Simulation summary

* AlB2-type CaB2, (11-21) slab: r2SCAN meta-GGA surface energy σ 1.08 J/m2
* ordered LaGa1.5Al0.5N3 (P1, no. 1), (0 1 0) slab: r2SCAN meta-GGA surface energy σ 1.27 J/m2
* Ir3Ga3Ge4 (Im-3m, no. 229), (1 1 1) slab: r2SCAN meta-GGA surface energy σ 1.18 J/m2
* AgAlSi2As4 (I-4), (100) surface: r2SCAN meta-GGA surface energy σ 0.69 J/m2
* Zr6ON2 (Pnnm, no. 58), (1 0 3) slab: r2SCAN meta-GGA surface energy σ 2.02 J/m2
* CuAl6Ge2 (P-62m), (21-31) surface: r2SCAN meta-GGA surface energy σ 0.71 J/m2
* zircon LuVO4, (3 1 0) slab: r2SCAN meta-GGA surface energy σ 0.85 J/m2
* Cu3TeS2 (Imm2), (010) surface: r2SCAN meta-GGA surface energy σ 0.45 J/m2
* Ba4ScO4 (I4/m), (112) surface: DFT (PBEsol) (remark: perhaps lowered by a distortion) surface energy σ 0.36 J/m2
* wurtzite-derived BeSiN2, (3 2 0) slab: r2SCAN+rVV10 (remark: may be polar) surface energy σ 3.05 J/m2
* Mg6GaSi2 (P-3m1, no. 164), (01-11) slab: r2SCAN meta-GGA surface energy σ 0.69 J/m2
* Hf4Zr2Mo2ON (I4/mmm), (103) surface: r2SCAN meta-GGA surface energy σ 2.63 J/m2